hcp rhenium / r2SCAN / magnetic moment: 0.00 μ_B/atom
spinel CdSc₂Se₄ / r2SCAN+rVV10 / ρ: 4.86 g/cm^3 / E_compound − E_competing phases: -3 meV per atom / cohesive energy Ec: 4.56 eV/atom
TON-SiO₂ (3 –CH₂– linkers) / PBE-D3 / ε_static: 3.75 / H₂O binding energy: 47.2 kJ mol⁻¹ / ρ: 1.92 g/cm^3
Rh2P (Fm-3m) / r2SCAN / magnetic moment: 0.00 μ_B/atom
ZrNbGe (Pnma), (101) surface / r2SCAN / WF: 3.80 eV
GaOCl (Pmmn) / r2SCAN+rVV10 / ρ: 4.23 g/cm^3 / E_compound − E_competing phases: 4 meV per atom / cohesive energy Ec: 4.19 eV/atom
monoclinic Th(NH₂)N (P2₁/c), (100) surface plane / r2SCAN+rVV10 / ionization potential (IP): 3.79 eV
hexagonal TlPbLaF₆ (P6̄) / r2SCAN / enthalpy of formation: -3.27 eV/atom